Formula; Space group; Case; Functional; Result
V2Ni3; No. 63; (001) face, 8.2 Å thick layer; r²SCAN; "mean distance to the nearest neighbour 2.419 Å; distance between the film's outermost nuclei 6.150 Å; shortest distance between two atoms 2.372 Å"
Ti6C3N2; No. 12; (110) face, 8.7 Å thick layer; r²SCAN; "mean distance to the nearest neighbour 2.005 Å; distance between the film's outermost nuclei 7.674 Å; shortest distance between two atoms 1.904 Å"
MgY5Sc4; No. 123; (110) face, 7.3 Å thick layer; PBEsol; "mean distance to the nearest neighbour 3.196 Å; distance between the film's outermost nuclei 4.847 Å; shortest distance between two atoms 3.080 Å"
Ti3TaW4; Cmm2; (010) surface, 9.0 Å film; r²SCAN; "mean distance to the nearest neighbour 2.689 Å; distance between the film's outermost nuclei 6.935 Å; shortest distance between two atoms 2.578 Å"
Au8Ag3; -; (100) film, about 13 Å thick ({510} on the underlying cubic axes), with Cu for the outermost Au; PBEsol; "mean distance to the nearest neighbour 2.772 Å; height between the outermost atoms 11.89 Å; distance from a replaced site to the nearest atom of the rest of the film 2.527 Å"
MgZnTe2; -; (110)-oriented slab, approx. thickness 11 Å, S instead of the outermost Te; PBEsol; "mean distance to the nearest neighbour 2.479 Å; height between the outermost atoms 8.291 Å; distance from a replaced site to the nearest atom of the rest of the film 2.299 Å"
UPtAl; No. 189; (10-10) face, 17.8 Å thick layer; PBEsol; "mean distance to the nearest neighbour 2.706 Å; distance between the film's outermost nuclei 16.58 Å; shortest distance between two atoms 2.588 Å"
YSc4N5; No. 87; (100) face, 3.6 Å thick layer; r²SCAN; "mean distance to the nearest neighbour 2.109 Å; distance between the film's outermost nuclei 3.052 Å; shortest distance between two atoms 2.057 Å"